formula & symmetry & system & theory & ΔE_sub [eV] \\
\hline
Mo6CoAg & Pm-3 & Pt substituting for Ag, 1 in 4 & DFT-PBEsol & -2.06 \\